GaAl3P4 in P-43m, Be on Al's site, an ordered alloy | hybrid DFT (HSE06) | nearest-neighbor Be-P distance (charge state -1) 2.22 Å | Be off-site displacement, q = -1 0.00 Å